DFT results

Ba2AlIn3Se4Te4 [Pm] was studied in PBEsol+D3 (remark: doubtful: it includes the strain energy of another functional's geometry), where its ΔH_mix relative to BaAl2Se2Te2 (Cccm) and BaIn2Se2Te2 (Cccm) equals 4.017 meV per atom.